Computed values

With r2SCAN+rVV10, we obtain for Rb2Sn(OH)6 (space group R-3) a scattering efficiency of the strongest Raman line above 50 cm⁻¹ of 162.5 10⁻⁹ per cm and steradian, a scattering efficiency of all the Raman lines above 50 cm⁻¹, longitudinal ones aside of 481.4 10⁻⁹ per cm and steradian, a share of the strongest Raman line in the spectrum's area of 34 % and a highest vibration at Γ, without the longitudinal shift of 3549 cm⁻¹. Calculations on InAsS4 (space group I-4) with r2SCAN+rVV10 yield a scattering efficiency of the strongest Raman line above 50 cm⁻¹ of 2558.0 10⁻⁹ per cm and steradian, a scattering efficiency of all the Raman lines above 50 cm⁻¹, longitudinal ones aside of 9114.7 10⁻⁹ per cm and steradian, a share of the strongest Raman line in the spectrum's area of 28 % and a highest vibration at Γ, without the longitudinal shift of 411 cm⁻¹.